Q: What does rVV10 give for Sc6Co4NiPd (I4/mmm) (remark: doubtful: it includes the strain energy of another functional's geometry)?
A: The mixing enthalpy with respect to P4/mmm Sc$_{3}$Co$_{2}$Pd and P4/mmm Sc$_{3}$Co$_{2}$Ni is 6.726 meV/atom.